According to DFT (r2SCAN), Ag8Al (space group I4/mmm) has a V/N of 17.0 Å3/atom.